- diamond (C), Li_i center, zero net charge, N↑ − N↓ = 1: r2SCAN meta-GGA interatomic distance r(Li–C) to the 10th closest C atom 1.97 Å, k_stretch(Li–C) for the 10th nearest C 3.4 eV/Å²